r2SCAN on HSE06 geometries predicts that Au_Si in 3C-CSi (No. 216) (3C polytype, charge +2, spin 1/2, about C3v symmetry, nucleus: Au with 4 C at 2.09 to 2.10 Å, part of the defect, 2.1 Å from the atom with the most spin) has a N↑ − N↓ in the atom's Voronoi cell of 0.179 electrons. DD-PBE0 on HSE06 geometries predicts that C on As's site next to a vacancy of As in zinc-blende GaAs (F-43m) (charge -1, spin 1/2, about C1 symmetry, nucleus: Ga with 3 As at 2.48 to 2.49 Å, with the most spin) (remark: this charge is never the stable one) has a N↑ − N↓ in the atom's Voronoi cell of 0.359 electrons. r2SCAN on HSE06 geometries predicts that a F_O-Lu_Hf pair in monoclinic HfO2 (charge -1, spin 1/2, on the O site with 3 Hf at a mean 2.08 Å, about C1 symmetry, nucleus: Hf with 7 O at 2.04 to 2.26 Å, 5.65 Å from the atom with the most spin) has a N↑ − N↓ in the atom's Voronoi cell of 0.013 electrons. HSE06 predicts that an Au_Si-Li_i pair in diamond cubic Si (No. 227) (charge 0, spin 1, about C3v symmetry, nucleus: Si with 4 Si at 2.35 to 2.36 Å, 3.84 Å from the atom with the most spin, mean of 6 alike) (remark: the ground state is unsure) has a N↑ − N↓ in the atom's Voronoi cell of 0.036 electrons, a Ns↑ − Ns↓ in the atom's PAW sphere of 0.001 electrons, an integrated p spin density inside the atomic PAW sphere of 0.009 electrons and an atomic d spin population ρd (PAW sphere) of 0.004 electrons. HSE06 predicts that Ru_Ti in rutile O2Ti (No. 136) (charge 0, spin 1, about D2h symmetry, nucleus: Ti with 6 O at 1.91 to 1.99 Å, 2.93 Å from the atom with the most spin, mean of 2 alike) has a N↑ − N↓ in the atom's Voronoi cell of -0.003 electrons and an atomic d spin population ρd (PAW sphere) of -0.002 electrons. DD-PBE0 on HSE06 geometries predicts that Pd_Zr in monoclinic O2Zr (charge +1, spin 1/2, about C1 symmetry, nucleus: Zr with 7 O at 2.04 to 2.30 Å, 4.78 Å from the atom with the most spin) (remark: a lower, rearranged state exists) has a N↑ − N↓ in the atom's Voronoi cell of 0.001 electrons. HSE06 predicts that La on Hf's site next to a vacancy of O in HfZrO4 (Pc) (polar orthorhombic phase, Hf and Zr in alternate (001) planes, charge 0, spin 1/2, on the O site with 2 Hf and 1 Zr at a mean 2.11 Å, about C1 symmetry, nucleus: La with 7 O at 2.30 to 2.82 Å, part of the defect, 3.7 Å from the atom with the most spin) has a N↑ − N↓ in the atom's Voronoi cell of 0.193 electrons, a Ns↑ − Ns↓ in the atom's PAW sphere of 0.007 electrons, an integrated p spin density inside the atomic PAW sphere of 0.018 electrons, an atomic d spin population ρd (PAW sphere) of 0.040 electrons and a f component of the site's PAW-sphere spin magnetisation of 0.008 electrons. PBEsol on HSE06 geometries predicts that a Sn_In-V_P pair in zinc-blende InP (charge +1, spin 1/2, about Cs symmetry, nucleus: P with 3 In at 2.57 Å and 1 Sn at 2.61 Å, 4.83 Å from the atom with the most spin) (remark: this charge is never the stable one) has a N↑ − N↓ in the atom's Voronoi cell of 0.031 electrons. r2SCAN on HSE06 geometries predicts that a Ti_Hf-V_O pair in hafnon (HfO4Si) (charge -1, spin 1/2, about Cs symmetry, nucleus: O with 1 Si at 1.61 Å, 1 Ti at 2.13 Å and 1 Hf at 2.20 Å, 2.13 Å from the atom with the most spin, mean of 2 alike) has a N↑ − N↓ in the atom's Voronoi cell of 0.021 electrons. r2SCAN on HSE06 geometries predicts that Ti_Ga in 3C-GaP (charge 0, spin 1/2, about D2 symmetry, nucleus: P with 4 Ga at 2.35 to 2.36 Å, 5.97 Å from the atom with the most spin, mean of 4 alike) has a N↑ − N↓ in the atom's Voronoi cell of 0.002 electrons. r2SCAN on HSE06 geometries gives N on C's site next to Si on C's site in C (Fd-3m) (charge 0, spin 1/2, about Cs symmetry, nucleus: C with 4 C at 1.53 to 1.54 Å, 3.72 Å from the atom with the most spin, mean of 2 alike) a N↑ − N↓ in the atom's Voronoi cell of 0.011 electrons. PBEsol on HSE06 geometries predicts that Ge on Y's site in cubic Y2O3 (Ia-3) (charge 0, spin 1/2, on the Y site with 6 O at a mean 2.28 Å, about C3 symmetry, nucleus: Y with 6 O at 2.24 to 2.35 Å, 3.79 Å from the atom with the most spin, mean of 3 alike) (remark: this charge is never the stable one) has a N↑ − N↓ in the atom's Voronoi cell of 0.007 electrons. DD-PBE0 on HSE06 geometries gives Zn_i in diamond-cubic Ge (No. 227) (at the measured lattice, charge +1, spin 1/2, about Td symmetry, nucleus: Ge with 4 Ge at 2.45 Å, 7.36 Å from the atom with the most spin, mean of 4 alike) (remark: probably depends on the cell's size) a N↑ − N↓ in the atom's Voronoi cell of 0.001 electrons.